First-principles data

* amorphous phase of In-Ga-Zn-O with 2:1:1 cation stoichiometry, In atom (bonded to 6 O at 2.07 to 2.31 Å), melt-quench model no. 3, without defects: HSE06 on r²SCAN geometries (remark: such values missed their lab check, which had only other elements; a learned potential made the glass) ¹¹⁵In quadrupolar coupling constant C_Q -231 MHz
* H2 adsorbed on hydroxylated anatase TiO2(001) with 4.7 × 10¹⁴ terminal OH per cm², molecular adsorbate, areal density 0.78 nm⁻²: r²SCAN+rVV10 (remark: the real surface's reconstruction is left out) nearest nonbonded approach of adsorbate H to surface H 2.11 angstrom, largest change in H-H bond length on adsorption 0.004 angstrom
* tetragonal P42/nmc phase of Hf0.5Zr0.5O2 with P substituting on 12.5% of the cation sublattice, charge-balanced by vacancies on 3.12% of the cation sites, zero pressure, one Zr14Hf13P4O64 SQS: r2SCAN meta-GGA (remark: not checked against measurements; the tetragonal cell is distorted, and is tetragonal only on average) shortest pseudocubic lattice parameter 5.038 angstrom, intermediate-length cell edge in the pseudocubic setting 5.039 angstrom, long-axis lattice parameter of the pseudocubic cell 5.311 angstrom
* Si nitride Si-N bond cleavage by F⁻ (Si(NH2)2F-NHSiH3 cluster, water as solvent), 1 further explicit water, etchant at 1 mol/L, associative path: r²SCAN-D4/SMD//B3LYP-D4 (remark: this method missed its lab check; with so few waters the separated reactants lie too high, so the etchant seems too reactive) relative Gibbs energy of the pre-reactive complex (25 °C, separated reactants as zero) 7.0 kJ/mol, Gibbs energy of activation Δ‡G for TS1 measured from the isolated reactants (formation of the Si-F bond, 25 °C) 21.1 kJ/mol, free energy ΔG of the reaction intermediate referenced to infinitely separated reactants (adduct, 25 °C) -30.2 kJ/mol, G(TS2) − G(separated reactants) for Si–N bond breaking with H transfer at 25 °C 54.4 kJ/mol, Gibbs free energy of the product complex relative to the separated reactants at 25 °C -46.6 kJ/mol
* a-HfO2 with an OH site density of 6.7 sites/nm², reaction OH* + pyrrole → NC4H4* + H2O, lateral cell area: 1.19 nm²: HSE06-D3(BJ)//r²SCAN+rVV10 (remark: r2SCAN+rVV10 missed its lab check on barriers; an approximate top, which may be no true saddle; one patch of a glass that a learned potential made) activation barrier from the adsorbed state 0.58 eV, ETS − E(separated reactants) -0.38 eV
* bare (111) face of copper, reaction Mo(NMe2)4 → C8H23MoN4* + H* (by C-H scission; Mo(NMe2)4 = tetrakis(dimethylamido)molybdenum), lateral cell area: 0.88 nm²: r²SCAN+rVV10 (remark: crowded by its periodic images) C–H separation at the saddle point for the bond that breaks 1.58 angstrom, lower bound for the imaginary normal-mode frequency of the first-order saddle point 848 cm-1, ZPE(TS) − ZPE(separated reactants) -0.13 eV
* amorphous Si3N4 film surface with NH2 and NH site densities of 4.3 and 4.3 nm⁻², respectively, reaction N-H* + MoCl5 → N-MoCl4* + HCl at a full inhibitor layer of trichloro(propyl)silane (bound by Si(nPr)Cl3 + H* → SiC3H7Cl2* + HCl; 2.6 per nm²), cell footprint 1.16 nm², gas pressure set to 10 Pa: transition-state theory on HSE06-D3(BJ)//r²SCAN+rVV10 (remark: not checked against measurements; from a constrained structure, not a true saddle; its edge-sharing tetrahedra may be unusually reactive; one patch of a glass that a learned potential made; the slab has a lower form; with estimated vibrations) decadic logarithm of the reverse reaction rate constant, k in s⁻¹, at 400 °C 11.3, log10 of the reaction probability at 400 °C -13.3
* gas-phase reaction W(NEtMe)6 + NH3 → W(NH2)(NEtMe)5 + HNEtMe: transition-state theory on r²SCAN-D4//PBE0-D3(BJ) (remark: not checked against measurements; the barrier from the reactants' complex may be much higher) base-10 logarithm of the per-molecule reaction rate in s⁻¹ at 200 °C and p(co-reactant) = 100 Pa -27.0, base-10 logarithm of the per-molecule reaction rate in s⁻¹ at 300 °C and p(co-reactant) = 100 Pa -22.1, base-10 logarithm of the per-molecule reaction rate in s⁻¹ at 400 °C and p(co-reactant) = 100 Pa -18.6
* CHCHCHCHCHCH(ads) on Rh(111): RPBE//rev-vdW-DF2 (remark: the same calculation in rev-vdW-DF2 missed its lab check) reaction energy of formation from gaseous CH4 and gaseous H2 7.24 eV
* monoclinic zirconium dioxide (P21/c), migration of the gallium interstitial, path: the lowest for long-range travel along one line, charge +1: r2SCAN meta-GGA (remark: a rival form or path lies close; it may have changed its form; not checked against measurements) activation energy for migration under -2% biaxial strain in the (001) plane 2.361 eV
* reaction in which H2O2 in water oxidizes the gallium–phosphorus bond of the GaP model cluster GaCl2(H2O)-PH2, 1 M etchant, +3 explicit H2O, multi-step oxidation: ωB97M-V/C-PCM//B3LYP-D4 (remark: this method missed its lab check; probably too high, as this functional overestimates saddles with a long O-O bond; includes the metal's uptake of water; the metal may hold too few waters) Gibbs energy of the first transition state relative to the separated reactants (P-O forms, O-O breaks and H transfer, 25 °C) 99.1 kJ/mol
* gas-phase dissociative electron attachment e⁻ + GeMe(NMe2) → Ge(NMe2)⁻ + CH3: PBE0-D3(BJ)//ωB97X-D3(BJ) (remark: not checked against measurements; a ground state's spin is unsure) Eth (thermochemical, 0 K) 2.26 eV
* TiN(100) (clean surface), reaction Ru(EtCp)(dmpd) → Ru(dmpd)* + EtCp* (Ru(EtCp)(dmpd) = (2,4-dimethylpentadienyl)(ethylcyclopentadienyl)ruthenium) at a full inhibitor layer of trimethoxy(propyl)silane (bound by Si(nPr)(OMe)3 → SiC5H13O2* + CH3O*; 1.7 per nm²), lateral cell area: 1.78 nm²: r²SCAN+rVV10 (remark: not checked against measurements; from a constrained structure, not a true saddle; its electronic state is in doubt) activation barrier from the adsorbed state 3.26 eV
* SO2 adsorbed on Si(100)-(2×1), with one H on each dimer atom, coverage 0.85 per nm², reacted: 1 of its O on 1 Si, its S on 1 Si, inserted into a surface bond, and in the surface 1 Si-Si bond opened: HSE06-D3//r²SCAN+rVV10 (remark: not checked against measurements; other products may be lower) reactive adsorption energy relative to the gas-phase molecule (negative = exothermic) -0.93 eV
* a 2-atom Mo cluster on Mo(110), with half a layer of O in threefold hollows (2×1), lowest form found, including any reaction with the surface: r²SCAN+rVV10 (remark: it reacts with the surface, and a lower structure may well be missing) r_min(Mo-Mo) within the cluster 2.66 angstrom, d_min(O_surf) 1.90 angstrom, sum of the Bader charges of the cluster atoms 1.72 e, ms of the cluster (Hirshfeld, net) 0.0 Bohr magnetons, binding energy of the cluster to the surface, relative to the free cluster in the same frozen geometry (positive if bound) 7.89 eV
* the product complex of the gas-phase ligand exchange HfI4 + Si2H6 → HfHI3 + SiH3SiH2I, singlet: PW6B95-D3(BJ)//ωB97X-D3(BJ) (remark: not checked against measurements) relative enthalpy ΔH at 298 K (isolated reactants taken as zero) 56.4 kJ/mol
* H atom transfer from adsorbed CHCHCHCHCH to the Si-terminated NbSi2(10-12) surface, leaving CHCHCHCCH*: rev-vdW-DF2 (remark: not checked against measurements) ΔE of reaction with adsorbates at infinite separation -0.44 eV
* interstitial Cu in amorphous Ni50Ta50, relaxed from the largest voids, site-averaged: PBEsol on r²SCAN geometries (remark: not checked against measurements; a learned potential made the glass) heat of solution relative to bulk Cu 0.64 eV
* hafnon (hafnium orthosilicate), vacancy on the oxygen sublattice, μ_tot(q = 0) = 0 μB, μ_tot(q = -1) = 1 μB: r2SCAN meta-GGA (remark: one charge is never the lowest (negative U); such energies were too low in their lab check) vertical photoionisation energy for electron release from charge state -1 2.01 eV, classical (Franck-Condon) emission energy for radiative hole capture at charge -1 3.98 eV
* H/Ru(0001) (1 ML, fcc hollow), N atom (bonded to H, and to 3 Ru of the surface) of intact adsorbed NH, areal coverage of 0.99 per square nanometer: RPBE ΔSCF on r²SCAN+rVV10 geometries (remark: at best metastable, as a reacted form is lower; a bond of the surface opens) BE(N 1s) relative to the Fermi edge with single-line experimental calibration 397.53 eV
* solid Al2(tBu)4(N2H4)(N2H2), molecular crystal, SG C2/c, 2 f.u./primitive cell: r²SCAN-D4//rev-vdW-DF2 (remark: the same calculation in rev-vdW-DF2 missed its lab check on differences between like compounds) ΔE_sub (static, no vibrations) 184.2 kJ/mol, ΔH_sub(298 K) estimated as ΔE_static − 2RT 179.2 kJ/mol, D4 contribution to ΔE_sub (static) 83.9 kJ/mol
* first intermediate in the aqueous cleavage of the B-O bond of B(OH)2-OSi(OH)3 (a cluster model of borosilicate glass) by HF with H3O⁺, 3 further explicit waters, etchant at 1 mol/L, its parts already together, associative path; at this point: adduct: B3LYP-D4/C-PCM interatomic distance r(B-O) for the bond to the departing group 1.468 angstrom, B-F bond length (entering group) 1.436 angstrom, angle between the newly formed bond and the leaving-group bond 109 degrees
* amorphous In-Ga oxide (In:Ga = 2:1), H atom (of a hydroxyl; nearest O at 0.966 and 2.09 Å; its O has In at 2.10 Å (which has 6 O), In at 2.17 Å (5 O)) at interstitial H (charge -1; as a hydroxyl; nearest metals In at 2.4 Å, In at 2.5 Å, In at 2.6 Å, Ga at 2.8 Å and In at 3.1 Å): r2SCAN meta-GGA (remark: such values missed their lab check, which had only other elements; a learned potential made the glass; the structure isn't a minimum in HSE06; it may ionize in a larger cell; metals trap two of the electrons, and in HSE06 such forms are almost never as stable as charge +1) ²H QCC (C_Q) 0.296 MHz, EFG asymmetry parameter η 0.07
* fcc Rh(111) / 4 atomic planes of Mo2N (fcc metal with ordered N in half of its octahedral holes)(001) / fcc Rh(111) junction, bottom-to-top order, 15:5:15 commensurate interface supercell (surface cells per layer), max. strain 2.5%, layer-to-layer twist of close-packed rows 4°, then 4°, top electrode twinned with respect to the bottom one: r2SCAN meta-GGA (remark: this method missed its lab check; an idealized interface; it has moments that may be an artifact) work of adhesion Wad of the interface between Mo2N and the top Rh layer 3.50 J m-2